crystal, space group, case, method, remark, surface energy γ [J/m^2]
Cs2H2N, C2, (111) surface, r2SCAN+rVV10, -, 0.08
As2S9, I213, (321) surface, r2SCAN+rVV10, perhaps lowered by a distortion, 0.11
CaO6Sr2W, P2_1/c, (011) surface, DFT-r2SCAN, perhaps lowered by a distortion, 1.21
Bi4Pb3Pt3, P4/m, (111) surface, DFT-r2SCAN, -, 0.46
Al5O12Rh3, R3, (11-26) surface, DFT-r2SCAN, may be polar, 2.08
InLa3Se6, Cmc2_1, (221) surface, r2SCAN+rVV10, -, 0.60
rock-salt TeY, -, (100) surface, DFT-r2SCAN, -, 0.30
TlCdB5O10, P21/c, (10-1) surface, DFT-r2SCAN, -, 0.91
HfNTi4, C2/c, (100) surface, DFT-r2SCAN, -, 2.19
Cs2O4W, Pnma, (001) surface, r2SCAN+rVV10, -, 0.30
CaY7Si3O16(AsO4), P1, (01-1) surface, DFT-r2SCAN, -, 1.21
Ag2MgSe4Si, I-4, (001) surface, r2SCAN+rVV10, may be polar, 0.62
O7Sc2Si2, P-1, (001) surface, DFT-r2SCAN, -, 0.77
Hf2Ru, P-3m1, (0001) surface, DFT-PBEsol, -, 2.03
Bi3LaS8, Cm, (310) surface, r2SCAN+rVV10, -, 0.55
LiNb2S4, R-3m, (0001) surface, r2SCAN+rVV10, -, 0.20
CsRhRuSc3Sn, I4/mmm, (001) surface, DFT-r2SCAN, -, 0.06
Ba2F18Na3Th3, Im-3m, (211) surface, DFT-r2SCAN, -, 0.64
Li3Se4Si, P-1, (01-1) surface, r2SCAN+rVV10, -, 0.30
H3NO3W, Pc, (11-1) surface, r2SCAN+rVV10, -, 0.83
BeCuGaSe3, Cc, (13-3) surface, r2SCAN+rVV10, -, 0.59
SZr2, Pnma, (100) surface, r2SCAN+rVV10, -, 1.56
Ni10SiV3, C2/m, (111) surface, DFT-r2SCAN, -, 2.33
B2MgO6Sn, R-3, (10-17) surface, DFT-r2SCAN, -, 1.14
Hf2O6Zr, P4_2/mnm, (210) surface, DFT-r2SCAN, -, 1.59
B2Nb4SiW, I4/mcm, (103) surface, DFT-r2SCAN, -, 3.15
GeS2Sc3, Immm, (103) surface, DFT-r2SCAN, -, 0.72
As8Cs6Ga13Ge13, F-43m, (111) surface, DFT-r2SCAN, -, 0.39
La3Mg3Ni2Al, P-62m, "(0001) surface, no spin", DFT-PBEsol, -, 0.97
B5Mg2V, Cmcm, (110) surface, DFT-r2SCAN, -, 2.22
C5Sn2Zr6, P-3m1, (0001) surface, DFT-r2SCAN, -, 0.92
LaMg2Ru, Cmcm, (021) surface, DFT-r2SCAN, -, 0.82